Computed values

SiSSe (Ima2), pressurized to 8 GPa by evGW@r2SCAN => calculated smallest direct gap 3.452 eV